We ran DFT-PBEsol on a neutral Co_S center in trigonal Cs2CoS2F (space group P-3m1, no. 164) (24-atom supercell) and found that its theoretical energy gap between occupied and unoccupied states is 0.000 eV.

We ran LDA (VWN) on a Ba_K center in rhombohedral KInH (space group R-3m, no. 166) (1 out of 8) and found that its theoretical energy gap between occupied and unoccupied states is 0.000 eV.

When CuAu-type CuInS2 is calculated with r²SCAN-L, the theoretical energy gap between occupied and unoccupied states is 0.195 eV.

We ran WC on a Ge_P center (site 1 of 3) in trigonal ordered In0.5Ga0.5P0.75Sb0.25 (space group P3m1, no. 156) (1 out of 12) and found that its theoretical energy gap between occupied and unoccupied states is 0.000 eV.